First-principles data

At the scalar-relativistic MP2 level, the copper–krypton neutral-atom pair in isolation (lowest electronic state found, head-on collision, vs. center-of-mass energy) (remark: not checked against measurements) shows a minimum internuclear distance at a collision energy of 1000 eV of 0.589 angstrom and a minimum internuclear distance at a collision energy of 3000 eV of 0.409 angstrom.
According to RPBE//r²SCAN+rVV10, the reaction O-H* + O-GaMe2* → (O)2GaMe* + CH4 (later ligand exchange; following O-H* + GaMe3 → O-GaMe2* + CH4; the grafted Ga is bonded to one O and one OH of the surface) on hydroxylated bixbyite In2O3(111), OH_br density = 3.4 nm⁻² (br = bridging) (1.78 nm² supercell) (remark: r2SCAN+rVV10 missed its lab check on barriers; a lower path may exist; may be largely strain) has a reaction barrier of 1.39 eV and a backward barrier from the adsorbed products of 0.83 eV.
At the ωB97X-D3(BJ) level, gaseous TaOCl2⁺ (singlet, cation of: dichlorooxotantalum) shows a harmonic vibrational wavenumber (mode 1 of 6, in increasing order) of 113 cm^-1, a harmonic vibrational wavenumber (mode 2 of 6, in increasing order) of 187 cm^-1, a harmonic vibrational wavenumber (mode 3 of 6, in increasing order) of 245 cm^-1, a harmonic vibrational wavenumber (mode 4 of 6, in increasing order) of 470 cm^-1, a harmonic vibrational wavenumber (mode 5 of 6, in increasing order) of 476 cm^-1 and a harmonic vibrational wavenumber (mode 6 of 6, in increasing order) of 1100 cm^-1.
According to r²SCAN+rVV10//rev-vdW-DF2, MoHF5 adsorbed on the Mo(110) surface (remark: the same calculation in rev-vdW-DF2 missed its lab check; some starts fell apart, so it may be short-lived) has an energy of formation from Mo(s), HF(g) and H2(g) of -5.33 eV.
At the transition-state theory on optB88-vdW//r²SCAN+rVV10 level, H2O adsorbed on a full inhibitor layer of (dimethylamino)trimethylsilane (bound by SiMe3(NMe2) + H* → SiC3H9* + C2H7N; 3.0 per nm²) on hydroxylated m-ZrO2(-111) slab carrying 4.5 bridging OH per nm² (surface cell area 1.33 nm²) (remark: r2SCAN+rVV10 missed its lab check on layers' densities and losses) shows an activation energy for molecular desorption from the Arrhenius equation at 250 °C of 0.66 eV, a log10 of the molecular desorption rate constant in s⁻¹ at 150 °C of 8.7, a log10 of the molecular desorption rate constant in s⁻¹ at 250 °C of 10.2, a log10 of the molecular desorption rate constant in s⁻¹ at 350 °C of 11.2 and a log10 of the molecular desorption rate constant in s⁻¹ at 450 °C of 12.0.
According to PW6B95-D3(BJ)//ωB97X-D3(BJ), gaseous IrCp(CO) (remark: the singlet is spin-contaminated, so the true gap may be twice this; strong spin-orbit coupling is left out) has a ΔEST (singlet minus triplet) of 6.1 kJ/mol.
At the ωB97M(2)//PBE0-D3(BJ) level, the gas-phase reaction AsH2(OSiMe3) → AsH + SiMe3(OH) (remark: not checked against measurements; the products need a change of spin) shows a ΔH^‡(298 K), single step of 216.8 kJ/mol.
At the PBEsol level, the band of the bend of OH bonded to Si (the lower in wavenumber of 2 such; one mode per cell) at the reacting site before the step O-H* + SiPh(OMe)3 → O-SiPh(OMe)2* + MeOH on hydroxylated α-cristobalite SiO2(101) (single silanols, 4.9 OH/nm²) (1.6 nm² surface cell) (remark: not checked against measurements) shows an integrated IR absorption intensity per cell, polarised along the surface normal of 110 km/mol.